Simulation summary

| compound | symmetry | system | method | remark | result |
|---|---|---|---|---|---|
| gallium nitride | - | $\mathrm{Ca_{Ga}}$–$\mathrm{B_{Ga}}$ center, net spin 2 μB at charge +1 and 1 μB at charge 0 | HISS | the same atoms are lower as another defect; this method missed its lab check | transition level above valence band (+1/0) 0.39 eV; transition level below conduction band (+1/0) 3.67 eV |
| monoclinic GaAl$_7$N$_8$ | Cm | point defect $\mathrm{Pt_{Ga}}$, an ordered alloy | r²SCAN with HSE06 band edges | spin-orbit coupling matters here, and is left out; less sure for a partly filled d or f shell; the host's gap may be too narrow | transition level above valence band (-1/-2) 3.66 eV; transition level below conduction band (-1/-2) 1.57 eV |
| silicon | - | $\mathrm{C_{i}}$–$\mathrm{Al_{Si}}$ center, net spin 1 μB at charge 0 and 0 μB at charge -1, in a metastable form at charge -1 | HISS | this method missed its lab check | transition level above valence band (0/-1) 1.19 eV; transition level below conduction band (0/-1) 0.23 eV |
| ZrSiO4 | I41/amd | interstitial Cl | G0W0 from r²SCAN + r²SCAN relaxation energies | a lower state may be missing; an unsure finite-size correction; the host's gap may be too narrow; not converged with the cell's size; not checked against measurements | transition level above valence band (+4/+3) 0.42 eV; transition level above valence band (+3/+1) 1.60 eV |
| zinc-blende GaSb | F-43m | Sb on Ga's site, net spin 0 μB at charge +2 and 1 μB at charge +1 | r²SCAN | this method missed its lab check | transition level above valence band (+2/+1) 0.14 eV; transition level below conduction band (+2/+1) 0.29 eV |
| cubic zinc sulfide | - | point defect $\mathrm{Ti_{i}}$ | DD-RSH-CAM | a lower state may be missing; less sure for a partly filled d or f shell; a charge may not be stable; this method missed its lab check | transition level above valence band (+4/+3) 0.13 eV; transition level below conduction band (+4/+3) 3.97 eV |
| HfZrO4 | P-1 | Se on O's site, an ordered alloy, on the 2i site with 1 Hf + 2 Zr + 1 O neighbours at a mean 2.20 Å | G0W0 from r²SCAN + r²SCAN relaxation energies | an unsure finite-size correction; the host's gap may be too narrow; not converged with the cell's size; not checked against measurements | transition level above valence band (+6/+4) 0.77 eV; transition level above valence band (+4/+2) 1.58 eV |
| cubic MgZn$_3$Se$_4$ | P$\bar{4}$3m | point defect $\mathrm{Ti_{Zn}}$, an ordered alloy | DD-RSH-CAM | less sure for a partly filled d or f shell; this method missed its lab check | transition level above valence band (+2/+1) 0.37 eV; transition level below conduction band (+2/+1) 3.00 eV; transition level above valence band (+1/0) 1.77 eV; transition level below conduction band (+1/0) 1.60 eV |
| quartz (silica) | P3$_2$21 | point defect $\mathrm{S_{O}}$ | DD-RSH-CAM | a charge may not be stable; the carriers may be the host's own; the host's gap may be too wide | transition level above valence band (+4/+3) 0.04 eV; transition level below conduction band (+4/+3) 10.92 eV |
| 4H-SiC | P63mc | Sc on Si's site next to a vacancy of C, on the hexagonal site of C and the quasi-cubic site of Si, net spin 0 μB at charge -1 and 1 μB at charge -2 | r²SCAN | the spin is unsure; this method missed its lab check | transition level above valence band (-1/-2) 2.28 eV; transition level below conduction band (-1/-2) 0.33 eV |
| orthorhombic yttrium fluoride | Pnma | point defect $\mathrm{Br_{F}}$, on the 4c site with 3 Y + 8 F neighbours at a mean 2.63 Å | HSE06 | the carriers may be the host's own; a charge may not be stable; the host's gap may be too narrow | transition level above valence band (+4/+2) 1.51 eV; transition level below conduction band (+4/+2) 8.72 eV; transition level above valence band (0/-2) 9.49 eV; transition level below conduction band (0/-2) 0.74 eV; transition level above valence band (-2/-3) 9.49 eV; transition level below conduction band (-2/-3) 0.73 eV |
| bixbyite indium oxide | Ia$\bar{3}$ | point defect $\mathrm{Te_{O}}$, net spin 1 μB at charge +5 and 0 μB at charge +4 | r²SCAN | one charge is never the lowest (negative U); it has rearranged away from the named sites; an unsure charge correction; one charge would lose its carrier to a band; this method missed its lab check | transition level above valence band (+5/+4) -0.10 eV; transition level below conduction band (+5/+4) 1.77 eV |
| magnesium oxide | - | point defect $\mathrm{Cd_{Mg}}$, net spin 1 μB at charge +1 and 0 μB at charge 0 | DD-r²SCAN | - | transition level above valence band (+1/0) 1.04 eV; transition level below conduction band (+1/0) 7.58 eV |
| tetragonal InAlP$_2$ | P$\bar{4}$m2 | point defect $\mathrm{Ir_{In}}$ | G0W0 from r²SCAN + r²SCAN relaxation energies | spin-orbit coupling matters here, and is left out; less sure for a partly filled d or f shell; a charge may not be stable; not converged with the cell's size; not checked against measurements | transition level above valence band (+2/+1) 0.29 eV |
| corundum (alumina) | - | $\mathrm{v_{O}}$–$\mathrm{v_{O}}$ center, net spin 1 μB at charge +3 and 0 μB at charge +2 | HISS | one charge is never the lowest (negative U); the pair isn't bound at some charges; this method missed its lab check | transition level above valence band (+3/+2) 3.43 eV; transition level below conduction band (+3/+2) 6.01 eV |
| Mo_i in amorphous ZrO$_2$ | - | mean over cells' lowest sites | PBEsol on r²SCAN geometries | not checked against measurements; a learned potential made the glass | transition level above valence band (+6/+5) 1.18 eV; transition level above valence band (+5/+4) 1.77 eV; transition level above valence band (+4/+3) 2.22 eV |
| α-arsenic triselenide | - | point defect $\mathrm{Ar_{i}}$ | HSE06 | the carriers may be the host's own; a lower state may be missing; the guest may have taken a host atom's site; this method missed its lab check | transition level above valence band (+2/0) 0.37 eV; transition level below conduction band (+2/0) 1.67 eV |
| aluminum nitride | - | $\mathrm{Y_{Al}}$–$\mathrm{Sc_{Al}}$ center, in its lowest form at each charge | DD-r²SCAN | its two charges lie on unlike sites or axes; not checked against measurements | transition level above valence band (0/-1) 5.89 eV; pressure coefficient of the transition level's height above the valence band (0/-1) 18 meV/GPa; pressure coefficient of the transition level's depth below the conduction band (0/-1) 26 meV/GPa |
| cubic calcium fluoride | - | $\mathrm{v_{F}}$–$\mathrm{La_{Ca}}$ center, in its lowest form at each charge | r²SCAN | not checked against measurements | transition level above valence band (+1/0) 6.66 eV; pressure coefficient of the transition level's height above the valence band (+1/0) 19 meV/GPa; pressure coefficient of the transition level's depth below the conduction band (+1/0) 49 meV/GPa |
| cubic diamond (carbon) | - | $\mathrm{Be_{C}}$–$\mathrm{Al_{C}}$ center, in its lowest form at each charge | HSE06 | - | transition level above valence band (0/-1) 1.28 eV; pressure coefficient of the transition level's height above the valence band (0/-1) 3 meV/GPa; pressure coefficient of the transition level's depth below the conduction band (0/-1) 2 meV/GPa |
| cubic InAl$_3$P$_4$ | P$\bar{4}$3m | point defect $\mathrm{Fe_{Al}}$, an ordered alloy | r²SCAN with HSE06 band edges | not converged with the cell's size; less sure for a partly filled d or f shell; a charge may not be stable; the host's gap may be too narrow; this method missed its lab check | transition level above valence band (+1/0) 0.09 eV; transition level below conduction band (+1/0) 2.31 eV |
| monoclinic zirconia | P2$_1$/c | $\mathrm{Cl_{O}}$–$\mathrm{Ca_{Zr}}$ center, in its lowest form at each charge | r²SCAN | one charge would lose its carrier to a band; not checked against measurements | transition level above valence band (-1/-2) 4.26 eV; pressure coefficient of the transition level's height above the valence band (-1/-2) 22 meV/GPa; pressure coefficient of the transition level's depth below the conduction band (-1/-2) -21 meV/GPa |
| rhombohedral PZT 50/50 | R3m | point defect $\mathrm{Ir_{Pb}}$, on the 3a site with 9 O neighbours at a mean 2.77 Å | HSE06 | a lower state may be missing; spin-orbit coupling matters here, and is left out; less sure for a partly filled d or f shell; a charge may not be stable; the host's gap is unsure | transition level above valence band (+2/+1) 1.34 eV; transition level below conduction band (+2/+1) 2.58 eV; transition level above valence band (+1/0) 1.51 eV; transition level below conduction band (+1/0) 2.41 eV |
| isolated Sb adatom on an unsupported 1T-ZrS$_2$ monolayer | - | - | r²SCAN+rVV10 | such values missed their lab check | transition level above valence band (0/-1) 1.58 eV; transition level below conduction band (0/-1) -0.05 eV; transition level relative to the vacuum level (0/-1) -5.21 eV |